DFT results

We ran strained cells' levels (r2SCAN, without spin-orbit coupling) on Cu2ZnSiSe2S2 [C2] and found that its electrons' deformation potential is 6.6 eV.